Computed values

Rb2GeS3 in C2/m, Sb on Ge's site; r2SCAN+rVV10 with HSE06 band edges; spectral width of the emission at room temperature (e⁻ capture, initial q = +1) 0.55 eV
DyAl₃Cl₁₂ in P3₁12, No. 151, substitutional titanium on the aluminum site (Ti_Al), 6c site (0.03, 0.44, 0.27); r2SCAN+rVV10 with HSE06 band edges; spectral width of the emission at room temperature (e⁻ capture, initial q = +1) 0.48 eV
Ca2Ge7O16 in P-4b2, O vacancy, site 8i at 0.0 0.38 0.25; r2SCAN with HSE06 band edges (remark: further charges may be stable); spectral width of the emission at room temperature (e⁻ capture, initial q = +1) 0.72 eV
Na₂CuH₃ in Cmce, No. 64, substitutional magnesium on the copper site (Mg_Cu); r2SCAN with HSE06 band edges; emission linewidth at room temperature for hole capture by the 0 charge state 0.75 eV
Li₂SnSe₃ in Cc, No. 9, substitutional antimony on the tin site (Sb_Sn); r2SCAN+rVV10 with HSE06 band edges; spectral width of the emission at room temperature (e⁻ capture, initial q = +1) 0.39 eV
CNAS (Ca₃Al₃NbSi₂O₁₄), substitutional lithium on the calcium site (Li_Ca); r2SCAN with HSE06 band edges; spectral width of the emission at room temperature (e⁻ capture, initial q = 0) 0.81 eV
SrCa₂O₃ in P3̄m1, No. 164, vacancy on the oxygen sublattice (V_O), Wyckoff position 1b at (0, 0, 0.5); r2SCAN with HSE06 band edges (remark: further charges may be stable); spectral width of the emission at room temperature (e⁻ capture, initial q = +2) 0.56 eV
CaAlTaO5 in C2/c, Mn on Ta's site; r2SCAN with HSE06 band edges; emission linewidth at room temperature for hole capture by the -2 charge state 0.77 eV
CsTa₃O₆(SeO₃)₂ in P3̄m1, No. 164, substitutional nitrogen on the oxygen site (N_O), Wyckoff site 6i, x = 0.49, y = 0.51, z = 0.82; r2SCAN with HSE06 band edges (remark: further charges may be stable); spectral width of the emission at room temperature (e⁻ capture, initial q = 0) 0.71 eV
Mg₅CdO₆ in C2/m, No. 12, vacancy on the oxygen sublattice (V_O), Wyckoff position 8j (0.24, 0.18, 0.24); r2SCAN with HSE06 band edges (remark: further charges may be stable); spectral width of the emission at room temperature (e⁻ capture, initial q = +2) 0.67 eV
monoclinic GaAlO₃ in C2/m, No. 12, substitutional chromium on the gallium site (Cr_Ga); r2SCAN with HSE06 band edges; emission linewidth at room temperature for hole capture by the 0 charge state 0.77 eV
La₃CuSnSe₇ in P6₃, No. 173, substitutional cobalt on the tin site (Co_Sn); r2SCAN+rVV10 with HSE06 band edges; spectral width of the emission at room temperature (e⁻ capture, initial q = -1) 0.29 eV
KAg5S3 in P-62c, S vacancy, site 6h at 0.09 0.87 0.25; r2SCAN with HSE06 band edges (remark: further charges may be stable); spectral width of the emission at room temperature (e⁻ capture, initial q = +1) 0.28 eV
KCuS in Pnma, S vacancy; r2SCAN+rVV10 with HSE06 band edges (remark: further charges may be stable); spectral width of the emission at room temperature (e⁻ capture, initial q = +1) 0.30 eV
hexagonal magnesium boronitride, substitutional lithium on the magnesium site (Li_Mg), crystallographic site 4f, x/a = 1/3, y/b = 2/3, z/c = 0.12; r2SCAN with HSE06 band edges (remark: further charges may be stable); spectral width of the emission at room temperature (e⁻ capture, initial q = 0) 0.50 eV
In₂MoO₆ in P4₂/mnm, No. 136, substitutional niobium on the molybdenum site (Nb_Mo); r2SCAN with HSE06 band edges; spectral width of the emission at room temperature (e⁻ capture, initial q = 0) 0.58 eV
wurtzite aluminium antimonide, substitutional oxygen on the antimony site (O_Sb); r2SCAN+rVV10 with HSE06 band edges (remark: further charges may be stable); spectral width of the emission at room temperature (e⁻ capture, initial q = +1) 0.29 eV
lanthanum zirconium oxide in C2/m, No. 12, substitutional hafnium on the lanthanum site (Hf_La); r2SCAN with HSE06 band edges; emission linewidth at room temperature for hole capture by the 0 charge state 0.68 eV
Be₂Ge₂AsP₃ in C2, No. 5, vacancy on the phosphorus sublattice (V_P), Wyckoff position 2b at (0, 0.78, 0.5); r2SCAN with HSE06 band edges; spectral width of the emission at room temperature (e⁻ capture, initial q = +1) 0.23 eV
brannerite-type cadmium metavanadate in C2/m, No. 12, substitutional silicon on the vanadium site (Si_V); r2SCAN with HSE06 band edges; spectral width of the emission at room temperature (e⁻ capture, initial q = 0) 0.64 eV
Ca₅ZnO₆ in C2/m, No. 12, oxygen self-interstitial (Oᵢ); r2SCAN with HSE06 band edges; emission linewidth at room temperature for hole capture by the -1 charge state 0.81 eV
Ag₂MgGeS₄ in I4̄, No. 82, substitutional nitrogen on the sulfur site (N_S); r2SCAN with HSE06 band edges; spectral width of the emission at room temperature (e⁻ capture, initial q = 0) 0.27 eV
La2ZnPdO6 in P21/c, N on O's site, site 4e at 0.26 0.71 0.04; r2SCAN with HSE06 band edges; emission linewidth at room temperature for hole capture by the -1 charge state 0.42 eV
barium zinc oxide in P3₁21, No. 152, vacancy on the oxygen sublattice (V_O); r2SCAN with HSE06 band edges (remark: further charges may be stable); emission linewidth at room temperature for hole capture by the +1 charge state 0.58 eV